DFT results

Crystal; Symmetry; Theory; Atomic volume [A^3/atom]
GaC; P6/mmm; r2SCAN+rVV10; 13.6
Mn2VTe5; C2; r2SCAN+rVV10; 26.9